{"formula": "ordered ZnGe₀.₅Si₀.₅As₂", "sg": "P1, No. 1", "xc": "DFT (PBEsol)", "volume [Å³ per atom]": 22}
{"formula": "Nb₂CuCS₂", "sg": "P3m1, No. 156", "xc": "hybrid DFT (HSE06)", "energy of formation [eV per atom]": -0.9}